DFT results

Q: What does r2SCAN+rVV10 give for the reaction O-H* + InMe3 → O-InMe2* + CH4 (first ligand exchange) on 4H-SiC(0001) fully OH-covered, one OH per top Si atom (A_cell = 0.98 nm²) (remark: on the hexagonally stacked one of this polytype's two terraces)?
A: The saddle-point distance R(H···C) of the bond formed in the reaction is 1.53 Å, the saddle-point distance R(In···O) of the bond formed in the reaction is 2.48 Å, the saddle-point distance R(O···H) of the bond broken in the reaction is 1.13 Å, the saddle-point distance R(In···C) of the bond broken in the reaction is 2.41 Å and the imaginary wavenumber of the transition state (lower limit) is 786 cm⁻¹.

Q: What does r2SCAN+rVV10 give for the reaction N-H* + GaMe3 → N-GaMe2* + CH4 (first ligand exchange) on α-cristobalite SiO2(101) surface with 4.9 NH2/nm² (A_cell = 1.63 nm²) (remark: the surface is metastable, as it has a lower form)?
A: The saddle-point distance R(H···C) of the bond formed in the reaction is 1.44 Å, the saddle-point distance R(Ga···N) of the bond formed in the reaction is 2.03 Å, the saddle-point distance R(N···H) of the bond broken in the reaction is 1.33 Å, the saddle-point distance R(Ga···C) of the bond broken in the reaction is 2.25 Å and the imaginary wavenumber of the transition state (lower limit) is 1377 cm⁻¹.